First-principles data

crystal & space group & case & method & result \\
\hline
LuScTa$_2$N$_4$O$_2$ & #42 & - & r2SCAN meta-GGA & hole conductivity effective mass (directional harmonic mean) 0.422 m0; median optical transition energy E$_{med}$ 5.006 eV \\
Ti$_4$Mn$_3$Rh & #123 & -1.5% [110] uniaxial strain & DFT (PBEsol) & density of states within about 0.2 eV of the Fermi energy 0.822 states/eV per atom; ΔE vs. the undeformed cell 1.770 meV atom⁻¹; uniaxial normal stress (compression negative) -2.813 GPa \\
Sc$_4$AsSe$_3$ & #65 & - & r2SCAN meta-GGA & average volume per atom 20.6 Å3/atom \\
TaNi$_2$Al$_3$ & #123 & - & PET-OMat-S (machine-learned potential) & K$_0$ 159 GPa \\